{"compound": "gaseous Ru(allyl)I(CO)", "system": "name: (allyl)(carbonyl)iodoruthenium", "method": "G0W0@ωB97X-D3(BJ)//ωB97X-D3(BJ)", "remark": "not checked against measurements", "binding energy of occupied level 7 (counted from the highest, with levels of like energy grouped) [eV]": 10.9, "binding energy of occupied level 8 (counted from the highest, with levels of like energy grouped) [eV]": 12.4, "binding energy of occupied level 9 (counted from the highest, with levels of like energy grouped) [eV]": 14.4, "binding energy of occupied level 10 (counted from the highest, with levels of like energy grouped) [eV]": 15.5, "binding energy of occupied level 11 (counted from the highest, with levels of like energy grouped) [eV]": 15.7, "binding energy of occupied level 12 (counted from the highest, with levels of like energy grouped) [eV]": 15.8}
{"compound": "amorphous indium gallium zinc oxide with an atomic ratio of In:Ga:Zn = 2:1:1", "system": "In atom (bonded to 5 O; 3.11 Å from the defect) at an O vacancy holding two H (charge 0; as two H on metals; the missing O was bonded to 3 In; nearest metals In at 1.9 Å, In at 2.1 Å, In at 2.3 Å, In at 3.1 Å and Ga at 3.4 Å)", "method": "DFT (r2SCAN)", "remark": "such values missed their lab check, which had only other elements; a learned potential made the glass", "quadrupole coupling C_Q of ¹¹⁵In [MHz]": 80, "field-gradient asymmetry η": 0.64}
{"compound": "free-standing (011) slab of polar orthorhombic (Pca21) ZrO₂ with 8 cation layers", "system": "polar axis c, with 1 × (O replaced by N on the positive face and O replaced by F on the negative face) per 38 Å² cell", "method": "r2SCAN+rVV10", "remark": "not checked against measurements", "polar displacement in the film's middle as a share of the bulk's (along the bulk's direction) [%]": 102, "polar displacement of the cations relative to the anions in the film's middle (in-plane magnitude) [Å]": 0.207}
{"compound": "3C-SiC", "space_group": "F-43m", "system": "Hf on C's site, charge +2, Hf relaxed off the site, like an interstitial beside a vacancy", "method": "HSE06 (partly with r2SCAN force constants) + T-matrix", "remark": "not checked against measurements; the defect's scattering is probably a little low; a charged defect's resonance can depend on the cell's size; from a small supercell, whose images affect the defect strongly", "lowest resonant phonon-scattering frequency (sharp or broad, from the scattering phase shifts) [THz]": 3.8}
{"compound": "periodic stack of TiO₂ and ZrO₂ (100) layers sharing one rutile lattice", "system": "7 and 1 cation planes in turn, stress-free, space group P2, the ideal rutile cell's axes", "method": "DFT-PBEsol", "remark": "the same calculation in r2SCAN+rVV10 missed its lab check; the rutile cell can't hold a distortion that may lower it; functionals disagree on whether it's polar; the cell is polar, so this may be a frozen ferroelectric's response; undoped rutile TiO2 comes out much too soft", "soft-mode frequency along a [cm-1]": 132, "soft-mode frequency along b [cm-1]": 132, "soft-mode frequency along c [cm-1]": 95, "soft-mode share of the ionic permittivity along a": 0.19, "soft-mode share of the ionic permittivity along b": 0.53, "soft-mode share of the ionic permittivity along c": 0.21}
{"compound": "non-crystalline InGaZnO₄", "system": "O atom (bonded to 2 Ga and 1 Zn; to 1 In, 2 Ga and 1 Zn without the defect; 3.20 Å from the defect) at interstitial H (charge +1; as a hydroxyl; nearest metals Ga at 2.6 Å, In at 2.7 Å, In at 2.7 Å, Ga at 3.0 Å and Zn at 3.4 Å)", "method": "HSE06 on r2SCAN geometries", "remark": "such values missed their lab check; a learned potential made the glass; includes a lasting rearrangement of the glass", "quadrupole coupling C_Q of ¹⁷O [MHz]": 3.66}
{"compound": "gas-phase dissociative electron attachment e⁻ + NbHEt4 → NbHEt3 + C2H5⁻", "method": "B2GP-PLYP-D3(BJ)//ωB97X-D3(BJ)", "remark": "not checked against measurements", "thermochemical threshold energy at 0 K [eV]": 2.33}
{"compound": "conversion of the ring species cyclo[C(CH₂O)CHCHCHCH]* to cyclo[C(CHO)CHCHCHCH]* with release of H* onto Ir(100)", "method": "harmonic transition-state theory on rev-vdW-DF2", "remark": "this method missed its lab check on barriers", "log10 of the forward rate constant in s⁻¹ (200 °C)": 7.6, "log10 of the forward rate constant in s⁻¹ (300 °C)": 8.6, "log10 of the forward rate constant in s⁻¹ (400 °C)": 9.3, "log10 of the backward rate constant in s⁻¹ (300 °C, per site at unit coverages)": 6.3}
{"compound": "monoclinic HfO₂", "space_group": "P2₁/c", "system": "O-Nb pair (Oᵢ–Nb_Hf), charge -2, spin 1/2, about C1 symmetry, nucleus: Hf with 7 O at 2.04 to 2.24 Å, 4.14 Å from the atom with the most spin", "method": "DD-PBE0 on HSE06 geometries", "remark": "hardly checked against measurements for such a metal; the isotropic part lacks core polarization", "isotropic ¹⁷⁷Hf hyperfine coupling a [MHz]": 4.06, "axial ¹⁷⁷Hf hyperfine coupling b (A∥ = a + 2b) [MHz]": 0.37}
{"compound": "Pb2ZrTiO6", "space_group": "R3m", "system": "Re on Ti's site", "method": "DD-RSH-CAM", "remark": "spin-orbit coupling matters here, and is left out; less sure for a partly filled d or f shell; a charge may not be stable", "transition level above valence band (+2/+1) [eV]": 2.06, "transition level below conduction band (+2/+1) [eV]": 2.36, "transition level above valence band (+1/0) [eV]": 2.16, "transition level below conduction band (+1/0) [eV]": 2.26}
{"compound": "interstitial C atom in the vicinity of the a-Al₂O₃/a-InGaZn₄O₇ interface", "system": "5.7 Å into the amorphous InGaZn4O7 from interface 2, bonded to 3 O at charge +4, bonded to 1 In + 2 O at charge +2", "method": "hybrid DFT (HSE06)", "remark": "one site in one model; one charge is only metastable; includes a wider rearrangement of the stack; not converged with the cell's size; an unsure charge correction; its depth differs with its charge; this method missed its lab check; includes rebonding", "mass-weighted displacement ΔQ between the charge states (+4/+3) [amu^½ Å]": 27.4}
{"compound": "amorphous In-Ga-Zn oxide (In:Ga:Zn = 2:3:1)", "system": "O atom (of a hydroxyl; neighbours Ga at 1.88 Å (which has 4 O), In at 2.17 Å (5 O); H at 0.983 Å; 0.98 Å from the defect) at an O vacancy holding two H (charge +2; as one H on metal and a hydroxyl; the missing O was bonded to 1 In and 2 Ga; nearest metals Ga at 1.9 Å, In at 1.9 Å, Ga at 3.1 Å, Ga at 3.2 Å and Ga at 3.6 Å)", "method": "DFT (r2SCAN)", "remark": "such values missed their lab check; a learned potential made the glass; includes a lasting rearrangement of the glass", "quadrupole coupling C_Q of ¹⁷O [MHz]": 7.32, "field-gradient asymmetry η": 0.56}
{"compound": "oxygen interstitial in the subsurface region of Pd(111)", "system": "the most weakly bound atom of an adsorbed layer of 5.0 O atoms/nm² (3 per cell), with the others left on the surface, most stable site up to 2.15 Å deep", "method": "r2SCAN+rVV10 on rescaled rev-vdW-DF2 geometries", "remark": "the same calculation in rev-vdW-DF2 missed its lab check on pure metals", "energy relative to O on the surface [eV]": 0.99}
{"compound": "single N atom inserted into amorphous W₄N", "system": "mean over cells, without zero-point energy", "method": "RPBE on rescaled r2SCAN geometries", "remark": "not checked against measurements; the glass itself settled at a site, which makes this unsure; a learned potential made the glass", "solution energy at the most stable site (per atom, from N2 gas) [eV]": -0.85}
{"compound": "a-InZnO (In:Zn = 1:2)", "system": "Zn atom (bonded to 4 O; 3.88 Å from the defect) (the higher in coupling of 2 such) at an O vacancy (charge 0; the missing O was bonded to 4 Zn; nearest metals Zn at 1.6 Å, Zn at 1.7 Å, Zn at 1.8 Å, Zn at 2.4 Å and Zn at 3.4 Å)", "method": "HSE06 on r2SCAN geometries", "remark": "such values missed their lab check; a learned potential made the glass", "quadrupole coupling C_Q of ⁶⁷Zn [MHz]": 18.2}
{"compound": "diamond (C)", "system": "Sn-vacancy complex (V_C–Sn_C), charge -1, spin 1/2, about C2h symmetry, nucleus: Sn with 6 C at 2.08 to 2.09 Å, part of the defect, 2.09 Å from the atom with the most spin", "method": "PBEsol on HSE06 geometries", "remark": "not a gapped ground state in this method; the isotropic part lacks core polarization", "isotropic ¹¹⁹Sn hyperfine coupling a [MHz]": 512, "axial ¹¹⁹Sn hyperfine coupling b (A∥ = a + 2b) [MHz]": -13.8}
{"compound": "silicon-rich hydrogenated amorphous silicon nitride (SiN:H) with 13% H (modelled as Si52N56H16)", "system": "reaction Si-H + NH3 → Si-NH2 + H2 of one molecule with one Si-H bond, at one 1.48 Å bond picked as typical, with the attacked Si bonded to H at 1.48, N at 1.75, N at 1.77 and Si at 2.41 Å, and the leaving H to 1 Si, at the transition state", "method": "r2SCAN+rVV10", "remark": "the glass is a bond-switching model", "imaginary wavenumber with the rest of the glass held still [cm-1]": 1313, "distance from the attacked Si to the leaving H [Å]": 1.84, "distance from the attacked Si to the molecule's N [Å]": 1.84, "distance from the molecule's N to the transferred H [Å]": 1.25, "distance from the leaving H to the transferred H [Å]": 1.08}
{"compound": "hydrogen interstitial in a-Ga₂O₃", "system": "180-atom sample no. 8, Fermi level at the conduction band minimum, against ½H2", "method": "DD-PBE0", "remark": "a learned potential made the glass; not checked against measurements", "formation energy at the most stable site (charge -1, as a hydroxyl beside two trapped electrons) [eV]": -0.23}
{"compound": "heavily tellurium-doped GaSb (F-43m, 1.1×10²¹ dopant atoms/cm³ on 6.25% of the antimony sites)", "system": "periodic array of neutral dopants, at the undoped r2SCAN+rVV10 lattice, no spin-orbit coupling", "method": "DFT (r2SCAN)", "remark": "not checked against measurements", "energy of the conduction valley at L relative to the band edge (undoped host) [eV]": 0.195, "change on doping in the energy of the conduction valley at L relative to the band edge [eV]": 0.041, "energy of the conduction valley at 0.81 of the way from Γ to X relative to the band edge (undoped host) [eV]": 0.559, "change on doping in the energy of the conduction valley at 0.81 of the way from Γ to X relative to the band edge [eV]": 0.050}
{"compound": "amorphous indium gallium zinc oxide with an atomic ratio of In:Ga:Zn = 1:3:2", "system": "O atom (bonded to 2 In and 1 Ga; 2.89 Å from the defect) at an O vacancy holding one H (charge +1; as H on metal; the missing O was bonded to 2 In, 1 Ga and 1 Zn; nearest metals In at 2.0 Å, Zn at 2.1 Å, In at 2.4 Å, Ga at 3.0 Å and Ga at 3.3 Å)", "method": "DFT (r2SCAN)", "remark": "such values missed their lab check; a learned potential made the glass", "quadrupole coupling C_Q of ¹⁷O [MHz]": 3.84, "field-gradient asymmetry η": 0.29}
{"compound": "Mo₂C", "space_group": "Pbcn", "system": "N interstitial migration, at rest N takes a site of C and pushes that atom out, in the slowest direction, along [100]", "method": "PBEsol + harmonic transition-state theory on rescaled r2SCAN geometries and vibrations", "remark": "not checked against measurements; the lowest interstitial has a host atom off its site, which may take a high barrier to reach; in the undisturbed crystal it would dissolve less, bind to vacancies more strongly and perhaps move faster; one saddle of the network is mostly a move of host atoms, with an assumed prefactor; most of the impurity would be trapped at vacancies, so a measured diffusivity would be lower; reaching this path from the most stable site may cost more", "log10 of the diffusivity in m²/s (100 °C)": -45.1, "log10 of the diffusivity in m²/s (400 °C)": -28.1, "log10 of the diffusivity in m²/s (800 °C)": -20.2, "activation energy of diffusion (Arrhenius slope at 400 °C) [eV]": 2.82, "log10 of the diffusion prefactor D0 in m²/s (400 °C)": -7.0}
{"compound": "the reaction SiH2Cl2* → SiH2Cl* + Cl* on Si-terminated TaSi2(10-12) precovered with 7.9 CH3 per nm²", "system": "1.53 nm² cell", "method": "harmonic transition-state theory on RPBE//rev-vdW-DF2", "remark": "the surface itself rearranges; an adsorbed state may be short-lived; it may split as it lands; the layer has a lower arrangement that the search missed; the layer rearranges into a higher form than its reference, and a lower one may exist; the barrier may be far too high, as the top wasn't joined to the reactant; no saddle, as the path falls straight to the products; further bonds break past the saddle; the reactant is unbound in this method, so this means little", "log10 of the forward rate constant in s⁻¹ (200 °C)": -22.7, "log10 of the forward rate constant in s⁻¹ (300 °C)": -17.0, "log10 of the forward rate constant in s⁻¹ (400 °C)": -13.0}
{"compound": "CoSi₂", "space_group": "Fm3̄m", "system": "C atoms randomly occupying interstitial sites, 12.1 per 100 lattice sites, begun on the site that a DFT search chose, begun with parallel moments", "method": "DFT-PBEsol", "remark": "the interstitials may not be on their most stable site; many defects may have changed form on relaxing; some light atoms bonded to each other; not fully relaxed", "density [g/cm³]": 4.86, "volume change from the perfect crystal with as many sites (uncertain by 0.5 points or more) [%]": 8.6}
{"compound": "low-cristobalite SiO₂(101) (single-silanol coverage: 4.9 nm⁻²)", "system": "band of the La-O stretch of OH bonded to La (one mode per cell) at the reacting site after the step La-O-H* + HfCl4 → La-O-HfCl3* + HCl (earlier: LaCp3 binds at O-H and loses Cp as CpH, then H2O replaces the grafted group's Cp with OH, releasing CpH (twice)), 1.6 nm² cell", "method": "r2SCAN+rVV10", "remark": "not checked against measurements; the product may have lower forms; less sure, as it couples to atoms that were held", "infrared intensity (per cell, field normal to the surface) [km/mol]": 46}